Crystal	Symmetry	System	Method	Result	observed
LaIr2AsSi	I4mm	-	r2SCAN	lattice constant a 4.142 Å; lattice constant c 10.51 Å; density 11.54 g/cm³; mean distance to the nearest neighbour 2.573 Å; mean distance from Ir to its 4 nearest neighbours 2.467 Å	-
PbIn$_2$ZnSr	I4mm	-	HSE06	density of states within about 0.4 eV of the Fermi level 0.277 states/eV per atom	-
Bi2TaVO8	I-4m2	1 + 1 superlattice	vdW-DF3-opt1	calculated band gap 2.90 eV	-
Co$_2$TiTa	P4/mmm	1 + 1 superlattice	r2SCAN	density of states within about 0.4 eV of the Fermi level 0.661 states/eV per atom; spin polarisation near the Fermi level 71.66 %; largest spin moment on one atom 1.561 μB	-
RuBC	P2$_1$/m	2 + 2 superlattice	r2SCAN	calculated band gap 0.00 eV	-
Au$_4$PdSr	P$\bar{6}$m2	-	r2SCAN	volume 20.7 Å³/atom	-
SnIr$_4$Zr$_2$Si	C2/m	2 + 2 superlattice	MGGAC	calculated band gap 0.00 eV	-
HgZnAs$_2$P$_2$	C2	1 + 1 superlattice	r2SCAN	volume 22.0 Å³/atom	-
zinc-blende ZnS	F$\bar{4}$3m	-	HSE06	lattice constant a 5.425 Å; density 4.053 g/cm³; mean distance to the nearest neighbour 2.349 Å; mean distance from S to its 4 nearest neighbours 2.349 Å	a = 5.42 Å (β), density = 4.08 g/cm³ (cubic)
CoNi3Al2	Cm	-	OFR2	density of states within about 0.4 eV of the Fermi level 0.810 states/eV per atom; spin polarisation near the Fermi level -25.41 %; largest spin moment on one atom 1.106 μB	-
Ge$_4$N$_4$SO	Cm	-	SevenNet-l3i5 (machine-learned potential)	volume 15.0 Å³/atom	-
1T-NbS$_2$	P$\bar{3}$m1	-	LDA	calculated band gap 0.00 eV	NbS2 (phase not stated): band gap = 0 eV (a metal, no gap)
Sn$_2$AuCuU$_2$	P$\bar{3}$m1	2 + 2 superlattice	r2SCAN	formation energy -0.24 eV/atom	-
LiSePS	Pm	-	LDA	bulk modulus 42 GPa	-
LuScSe2	P-6m2	2 + 2 superlattice	optB88-vdW	calculated band gap 0.00 eV	-
Ba$_2$CPNIBr	Cm	1 + 1 superlattice	PBEsol	formation energy -1.23 eV/atom	-